Crystal	Functional	Remark	Result
ZrB2(10-11) on a HfB2(10-11) substrate	r2SCAN+rVV10	-	work of separation 6.59 J/m²; shortest distance across 1.82 Å; contact potential -0.246 eV
CoPt(001) on a Pd4S(100) substrate	r2SCAN+rVV10	-	work of separation 4.33 J/m²; shortest distance across 2.46 Å; contact potential -0.400 eV
R-3m Bi3Se4(0001) on Im-3m Ta(110)	r2SCAN+rVV10	-	work of separation 3.33 J/m²; shortest distance across 2.49 Å; contact potential -0.636 eV
I41/amd YSi2(001) on Fm-3m Cu(111), fit 3	r2SCAN+rVV10	-	work of separation 2.55 J/m²; shortest distance across 2.18 Å; contact potential -0.304 eV
Sn(110) on an Y3Ge5(011) substrate, fit 3	r2SCAN+rVV10	-	work of separation 1.30 J/m²; shortest distance across 2.71 Å; contact potential 0.0795 eV
PrH2(111) on a Gd2BiO2(101) substrate	r2SCAN+rVV10	-	work of separation 1.23 J/m²; shortest distance across 2.35 Å; contact potential -0.820 eV
KBr(100) on a WO3(001) substrate	r2SCAN+rVV10	-	work of separation 0.151 J/m²; shortest distance across 2.75 Å; interface dipole -0.494 eV
Al(100) on a Nb5N6(0001) substrate, fit 4	r2SCAN+rVV10	-	work of separation 1.93 J/m²; shortest distance across 2.72 Å; contact potential 0.841 eV
ZrRu(100) on a triclinic HfZrO4(001) [baddeleyite (001)] substrate	r2SCAN+rVV10	this method failed a lab check: work of separation	work of separation 2.49 J/m²
Cu2WS4(001) on a GaAs(100) substrate	r2SCAN+rVV10	-	work of separation 0.423 J/m²; shortest distance across 2.78 Å; interface dipole -0.420 eV
In(101) on an Al4C3(0001) substrate, fit 2	r2SCAN+rVV10	this method failed a lab check: work of separation	work of separation 0.720 J/m²
BaAgSb(10-12) on a Ba3P14(10-1) substrate	r2SCAN+rVV10	-	work of separation 0.494 J/m²; shortest distance across 2.45 Å; interface dipole 0.0194 eV
Lu2SiO5(20-1) on a Mg2Si(110) substrate, fit 2	r2SCAN+rVV10	-	work of separation 1.26 J/m²; shortest distance across 1.98 Å; interface dipole -0.913 eV
Fe3Si(111) on an InSe(0001) [P63/mmc] substrate	r2SCAN+rVV10	this method failed a lab check: work of separation	work of separation 1.88 J/m²
NbB2(10-11) on a GeSb2Te4(0001) substrate	r2SCAN+rVV10	this method failed a lab check: work of separation	work of separation 0.728 J/m²
Cc Cu2GeS3(010) on I-42d CuAlS2(110)	r2SCAN+rVV10	-	work of separation 1.43 J/m²; shortest distance across 2.25 Å; interface dipole 0.289 eV
ZnO(10-10) on a TeO3(01-12) substrate	r2SCAN+rVV10	-	work of separation 1.82 J/m²; shortest distance across 1.89 Å; interface dipole -2.33 eV
cubic CdS(111)A on a Li3P(0001) substrate	r2SCAN+rVV10	-	work of separation 1.30 J/m²; shortest distance across 2.46 Å; interface dipole 1.14 eV
YOF(01-12) on a Sr3Ti2O7(001) substrate, fit 2	r2SCAN+rVV10	-	work of separation 0.599 J/m²; shortest distance across 2.30 Å; interface dipole 1.30 eV
Fm-3m BaSe(100) on Fdd2 PtF4(010), fit 3	r2SCAN+rVV10	-	work of separation 1.40 J/m²; shortest distance across 2.50 Å; interface dipole -5.11 eV
Pmc21 InGaN2(100) [wurtzite (11-20)] on Amm2 BaTiO3(100)	r2SCAN+rVV10	-	work of separation 2.69 J/m²; shortest distance across 1.98 Å; interface dipole -0.635 eV
TlCl(110) on a TeO3(01-12) substrate	r2SCAN+rVV10	-	work of separation 0.853 J/m²; shortest distance across 2.38 Å; interface dipole -2.19 eV
Nd2O2S(0001) on a BaSnO3(100) substrate	r2SCAN+rVV10	-	work of separation 1.54 J/m²; shortest distance across 2.00 Å; interface dipole 0.0973 eV
P6/mmm LaZn5(10-10) on Fm-3m TiN(100)	r2SCAN+rVV10	-	work of separation 1.57 J/m²; shortest distance across 1.93 Å; contact potential 1.13 eV
PtTe2(0001) on a GeS2(001) substrate	r2SCAN+rVV10	this method failed a lab check: work of separation	work of separation 0.238 J/m²
Fm-3m ScSe(100) on Pnma Sb2Se3(100), fit 2	r2SCAN+rVV10	this method failed a lab check: work of separation	work of separation 0.529 J/m²
CsPbCl3(100) on a CaMg2Sb2(0001) substrate	r2SCAN+rVV10	-	work of separation 0.680 J/m²; shortest distance across 2.44 Å; interface dipole -0.181 eV
ZnSe(100) on a CaZrO3(010) substrate, fit 3	r2SCAN+rVV10	-	work of separation 1.16 J/m²; shortest distance across 1.93 Å; interface dipole 0.744 eV
P21/c Ca3WO6(010) on F-43m BP(110)	r2SCAN+rVV10	-	work of separation 1.42 J/m²; shortest distance across 1.47 Å; interface dipole -1.76 eV
ZnSiO3(110) on a La2SiO5(100) substrate	r2SCAN+rVV10	-	work of separation 1.19 J/m²; shortest distance across 1.91 Å; interface dipole 2.51 eV
BeO(10-10) on a BaS(100) substrate, fit 2	r2SCAN+rVV10	-	work of separation 1.04 J/m²; shortest distance across 2.32 Å; interface dipole 1.27 eV
Cu2SnTe3(010) on a NbSb2(20-1) substrate	r2SCAN+rVV10	-	work of separation 0.631 J/m²; shortest distance across 2.56 Å; contact potential -0.146 eV